Simulation summary

formula & symmetry & system & theory & result \\
\hline
TiTaNbC3 & I4mm & +1% [110] uniaxial strain, lateral dimensions fixed & DFT (r2SCAN) & nearest-neighbor distance averaged over all atoms 2.175 Å; shortest bond length from C to its first coordination sphere 2.160 Å; distance from C to its farthest first-shell neighbor 2.297 Å \\
CoNi2Si6 & P-3m1 & under +4.5% shear between [1-100] and [0001] & DFT-PBE & nearest-neighbor distance averaged over all atoms 2.314 Å; shortest bond length from Co to its first coordination sphere 2.299 Å; distance from Co to its farthest first-shell neighbor 2.341 Å \\